* HfZr2N (Cmc21), (061) surface: r²SCAN γ_surf 1.94 J/m²
* Al2P4Sr3 (C2/c, monoclinic): r2SCAN+rVV10 ρ_calc 3.30 g/cm3, energy relative to competing phases -50 meV/atom, atomisation energy per atom 4.26 eV per atom
* Ba8O22V7 (R-3m, rhombohedral): r²SCAN ΔE_f -3.04 eV per atom
* Cu2SSe2Si (Imm2, orthorhombic): r2SCAN+rVV10 ΔE_f -0.38 eV per atom
* Ba2BiInS5 (Cmc21, orthorhombic): r²SCAN ρ_calc 5.04 g/cm3, energy relative to competing phases -17 meV/atom, atomisation energy per atom 4.11 eV per atom; vs measured: density 5.118 g/cm³ (single crystal, 293 K, X-ray density, single-crystal X-ray diffraction)
* monoclinic copper germanium sulphide, (001) surface plane: r²SCAN (remark: may be polar) γ_surf 0.40 J/m²
* zincite (zinc monoxide), Zn-site Cu (Cu_Zn): the study of a defect (r2SCAN, along one configuration coordinate) full width at half height of the defect luminescence band at 300 K 0.39 eV, Huang-Rhys factor of the defect 6.2
* CaGePt3 (P4/nmm, tetragonal): r²SCAN bulk modulus K 145 GPa
* SrLa2SnO6 (R-3): HSE ΔE_f -2.83 eV per atom
* O2Zr3 (R-3c, rhombohedral), (10-10) surface plane: GGA-PBEsol γ_surf 1.95 J/m²
* Sc4Ti3O12 (P-1): HSEsol total magnetic moment per atom 0.00 Bohr magnetons per atom
* O4SnZr (I41/a, tetragonal), (001) surface plane: r2SCAN+rVV10 γ_surf 1.44 J/m²
* Ge2NiRh4 (R-3m, rhombohedral): r²SCAN modulus of elasticity in shear 86 GPa, Young's modulus of elasticity 227 GPa
* CoNi7Si8 (P-1): GGA-PBEsol cell volume per atom 11.8 Å³/atom
* Pt6Si5 (P21/m, monoclinic), (001) surface plane: RPBE WF 4.90 eV
* Ba4O10Zr3 (I4/mmm, tetragonal): r²SCAN ρ_calc 6.10 g/cm3, energy relative to competing phases 0 meV/atom, atomisation energy per atom 6.66 eV per atom